Formula	Space group	System	Theory	Calculated band gap [eV]
KMg2Cd2As3 (11-20)	R-3m	11.0 Å film	DFT-HSE06	1.26
Ti2NbCN2	I4mm	(110) surface, 8.6 Å film	DFT-HSE06	0.00
Au2Al2STe3	P1	-	HSE12	2.11
KNaCu2Te2	P-3m1	(11-20) surface, 11.0 Å film	DFT-r2SCAN	1.62
Ti2MnIn (110)	P4/mmm	6.4 Å film	DFT-HSE06	0.00
CrMn2Si	P4/mmm	-	DFT-r2SCAN	0.00
Rb2PtTe2 (100)	Immm	4.0 Å film	DFT-HSE06	0.44
Na4CuAgCl6	Cmmm	-	M06-SX	3.44